| Crystal | Symmetry | Case | Theory | Remark | Result |
|---|---|---|---|---|---|
| Sc3Te | Cmcm | - | PBEsol | - | elastic Debye temperature 332.4 K |
| MgOsO4 | Cmmm | (010) surface, 9.7 Å film | rev-vdW-DF2 | - | work function 5.89 eV |
| MnRh4NiGa2 | P4/mmm | neutral Ga vacancy (site 2 of 2), 32-atom cell, from the pure elements | PBEsol | - | formation energy 3.79 eV |
| calcium silicon nitride | #122 | Sb at the Si position (SbSi), 1 out of 16 | LDA | doubtful: it includes the strain energy of another functional's geometry | substitution energy 6.69 eV |
| Sn$_{3}$Ge$_{8}$Si | #156 | P at the Ge position (PGe) (site 4 of 8), 1 out of 24 | LDA | doubtful: it includes the strain energy of another functional's geometry | substitution energy 0.01 eV |
| yttrium indium selenide Y$_{4}$InSe$_{3}$ | #139 | neutral In vacancy defect (VIn), periodic cell with 32 atoms | r2SCAN | - | mean outward shift of the defect site's first shell of neighbours 0.003 Å; largest shift of a host atom 0.045 Å |
| Cu$_{2}$I$_{4}$BrCl | #6 | - | DD-PBE0 | - | calculated band gap 1.28 eV |
| Mg-Au-Sn compound Mg$_{4}$Au$_{2}$Sn | #166 | neutral Mg vacancy defect (VMg) (11-fold site), periodic cell with 28 atoms | AM05 | - | density of states within about 0.4 eV of the Fermi level 0.357 states/eV per atom |
| Co-Pt-Pd compound Co$_{3}$PtPd$_{2}$ | #12 | (100)-oriented surface, 10.9 Å thick | HSE06 | - | calculated band gap 0.00 eV |
| calcium platinum silver germanide Ca$_{2}$Pt$_{3}$AgGe$_{4}$ | #115 | neutral Pt vacancy defect (VPt) (4-fold site), 30-atom supercell, elemental reference states | HSE06 | doubtful: it includes the strain energy of another functional's geometry | formation energy 2.13 eV |
| h-yttrium indium oxide | - | La at the Y position (LaY) (site 2 of 2), 1 out of 6 | r2SCAN | - | substitution energy 0.49 eV |
| In2SnTeO8 | Cmmm | - | r2SCAN | - | lattice constant a 6.654 Å; lattice constant b 6.954 Å; lattice constant c 6.426 Å |
| uranium vanadium oxide UV$_{2}$O$_{6}$ | #162 | (11-20)-oriented surface, 7.4 Å thick | HSE06 | doubtful: it includes the strain energy of another functional's geometry | surface energy 0.80 J/m² |
| Mg-Sc-Ga compound MgScGa | #62 | (010)-oriented surface, 8.7 Å thick | PBEsol | - | surface energy 1.35 J/m² |
| Pt$_{8}$Sr$_{2}$Sb$_{5}$P$_{7}$ | #1 | - | PET-OMat-S (machine-learned potential) | - | shear modulus (Hill average) 48.43 GPa; Young's modulus (Hill average) 127.2 GPa; highest zone-centre vibration of the computed cell 365.8 cm⁻¹; energy of mixing from SrPt4Sb6 and SrPt4P6 in the C2/c structure 63.30 meV/atom; Poisson's ratio (Hill average) 0.313; longitudinal speed of sound in a polycrystal 4.353 km/s |
| Au-Al compound Au$_{8}$Al | #139 | - | SevenNet-l3i5 (machine-learned potential) | - | volume 17.7 Å³ per atom |
| titanium cobalt germanide Ti$_{4}$Co$_{7}$Ge$_{6}$ | #229 | W at the Ti position (WTi), 1 out of 8 | r2SCAN | doubtful: the cells may be in different spin or electronic states, so their differences needn't come from the stated change | lattice constant a 7.640 Å; mean distance from the doped site to its 12 nearest neighbours 2.712 Å; change in volume per atom 1.942 % |
| lithium iron phosphate | #63 | neutral P antisite on the Li site (PLi), 28-atom supercell, elemental reference states | vdW-DF-C09 | doubtful: it includes the strain energy of another functional's geometry | formation energy 6.38 eV |
| Ca2Cu3ZnGa4 | P-4m2 | Al substituting for Ga (site 3 of 3), 1 in 16 | r2SCAN | doubtful: the cells may differ in a second way, such as a distortion that only some of them made, so their differences needn't come from the stated change | density of states within about 0.4 eV of the Fermi level 0.391 states/eV per atom |
| Sr-Mg-Hf-Pt compound SrMgHfPt$_{2}$ | #119 | (100)-oriented surface, 8.7 Å thick | r2SCAN | - | mean distance to the nearest neighbour 2.731 Å; distance between the film's outermost nuclei 6.713 Å; shortest distance between two atoms 2.546 Å |
| Hf-Pd-Cu compound Hf$_{2}$PdCu | #123 | (110)-oriented surface, 9.2 Å thick | HISS | doubtful: it includes the strain energy of another functional's geometry | surface energy 1.80 J/m² |
| PbCd5Se6 | R3 | neutral Se vacancy (site 3 of 4), 24-atom cell | TASK | - | calculated widest gap near the Fermi level 1.778 eV; calculated gap between filled and empty levels 1.778 eV |
| Cd$_{3}$BeS$_{2}$Te$_{2}$ | #160 | - | HSE06 | - | formation energy -0.64 eV per atom |
| magnesium beryllium telluride MgBe$_{2}$Te$_{3}$ | #9 | Ga at the Be position (GaBe) (site 1 of 2), 1 out of 12 | HSE06 | - | calculated widest gap near the Fermi level 1.578 eV; calculated gap between filled and empty levels 0.493 eV; net spin moment of the cell 1 μB; largest spin moment on one atom 0.240 μB |
| Y2Al3Si2 | C2/m | (100) surface, 9.9 Å film | HISS | - | density of states within about 0.2 eV of the Fermi level 0.446 states/eV per atom |
| Y2TeS | R3m | (11-20) surface, 4.0 Å film | r2SCAN | - | surface energy 0.86 J/m² |
| francium cadmium phosphide FrCdP | #129 | (100)-oriented surface, 15.7 Å thick | HSEsol+SOC | - | electron affinity 2.58 eV |
| ordered Mg$_{2.5}$Zn$_{0.5}$Ga | #194 | Li at the Zn position (LiZn), 1 out of 6 | r2SCAN | - | lattice constant a 4.620 Å; lattice constant c 17.55 Å; mean distance from the doped site to its 5 nearest neighbours 2.589 Å; change in volume per atom 0.153 % |
| HPN$_{2}$ | #19 | (100)-oriented surface, 9.3 Å thick | HISS | doubtful: it includes the strain energy of another functional's geometry | surface energy 2.41 J/m² |
| Sc-Pt-Ni-Sn compound ScPtNiSn | #216 | Mn at the Sc position (MnSc), 1 out of 8 | r2SCAN | doubtful: it includes the strain energy of another functional's geometry | substitution energy 1.62 eV |
| Ni3B | Cmcm | Zn substituting for Ni (14-fold site), 1 in 18 | PET-OMat-S (machine-learned potential) | - | substitution energy 0.19 eV |
| fluorite-type PtAl2 | Fm-3m | - | optB88-vdW | - | density of states within about 0.4 eV of the Fermi level 0.386 states/eV per atom |